Simulation summary

compound & space group & system & method & remark & result \\
\hline
ReO2F3 & P21/c & holes & r2SCAN+SOC & The holes are so heavy that they may hop rather than move in bands, which the calculation assumes & thermopower S with 1e+18 carriers/cm³ at 600 K 871 μV/K; thermopower S with 1e+19 carriers/cm³ at 600 K 673 μV/K; thermopower S with 1e+20 carriers/cm³ at 600 K 474 μV/K; thermopower S with 1e+21 carriers/cm³ at 600 K 276 μV/K \\
Hg$_2$O(NO$_3$) & P2$_1$/c, monoclinic & - & r2SCAN and r2SCAN+rVV10 & - & optical dielectric constant 4.38; vibrational part of the static dielectric constant 5.39; n 2.09; Δn 0.416; sub-bandgap reflectance 0.125; electronic polarizability α$_e$ 13.0 Å³ per formula unit \\
Mg$_2$Sn$_3$O$_8$ & P6$_3$mc, hexagonal & temperature: 600 K & r2SCAN & - & frequency at 50% cumulative lattice thermal conductivity for 100 nm grains 71 cm-1; frequency at 90% cumulative lattice thermal conductivity for 100 nm grains 172 cm-1 \\
CoTiTeO6 & P-31c & at 300 K & r2SCAN+U & - & frequency at 50% cumulative lattice thermal conductivity for 100 nm grains 92 cm-1; frequency at 90% cumulative lattice thermal conductivity for 100 nm grains 272 cm-1 \\
La$_3$Ni$_2$O$_7$-2222 & Cmcm, orthorhombic & - & r2SCAN+U & - & magnetic moment per atom 0.25 μB/atom \\
LiBaAs & P-6m2, hexagonal & p-type conduction & HSE06+SOC & - & thermopower S with 1e+18 carriers/cm³ at 900 K 629 μV/K; thermopower S with 1e+19 carriers/cm³ at 900 K 434 μV/K; thermopower S with 1e+20 carriers/cm³ at 900 K 249 μV/K; thermopower S with 1e+21 carriers/cm³ at 900 K 114 μV/K \\
CaZn2(PO4)2 & P-1 & holes & r2SCAN+SOC & The holes are so heavy that they may hop rather than move in bands, which the calculation assumes & (S²σ/τ)_max at room temperature 7.3 ×10¹⁰ W/(m K² s); (S²σ/τ)_max at T = 600 K 7.0 ×10¹⁰ W/(m K² s); (S²σ/τ)_max at T = 900 K 7.9 ×10¹⁰ W/(m K² s) \\
BaRuO5 & R-3c & - & r2SCAN & - & frequency of the most intense IR-active phonon 721 cm-1; maximum IR mode intensity 1812 km/mol; total IR intensity 4235 km/mol; frequency of the highest polar LO mode 833 cm-1 \\
Y5Ge2O12 & C2/m & - & r2SCAN & - & r.m.s. amplitude of vibration of oxygen parallel to the a axis at 298 K 0.073 angstrom; rms vibrational amplitude of O in the b direction at 298 K 0.072 angstrom; root-mean-square displacement of oxygen along the c axis at 298 K 0.075 angstrom \\
CuGaSeS & I2$_1$2$_1$2$_1$, orthorhombic & - & HSE06+SOC & - & thermoelectric power of the undoped crystal at 900 K with density-of-states scattering -957 μV/K \\
Li$_2$PdO$_2$ & Immm, orthorhombic & temperature: 600 K & r2SCAN & - & frequency at 50% cumulative lattice thermal conductivity for 100 nm grains 119 cm-1; frequency at 90% cumulative lattice thermal conductivity for 100 nm grains 260 cm-1 \\
CdInPS & R3m & - & r2SCAN+rVV10 & - & average on-site harmonic force constant for cadmium 91 N/m; average on-site harmonic force constant for indium 151 N/m; average on-site harmonic force constant for phosphorus 172 N/m; average on-site harmonic force constant for sulfur 123 N/m \\